crystal  symmetry  case  functional  mean density of states in a window of roughly ±0.4 eV centred on E_F [states/eV per atom]
In2Cu3Pd3  Pmmm  Pb_In, 1-in-8 replacement  DFT-r2SCAN  0.327